Calculated properties

Formula, Case, Method, Remark, log10 of the first-order pre-exponential factor for reaction of the adsorbed species in s⁻¹ at 250 °C, "log k (base 10, k in s⁻¹) for the surface reaction from the adsorbed state at 250 °C"
amine-functionalized monoclinic HfO2(001) bearing 3.8 bridging NH2 and 3.8 bridging OH groups per square nanometer, "reaction HfCl4 → HfCl3* + Cl*, 1.06 nm² cell, gas at 10 Pa", transition-state theory on r2SCAN+rVV10, this method missed its lab check on sticking probabilities; a lower path may exist; the slab has a lower form; with estimated vibrations, 12.7, -3.5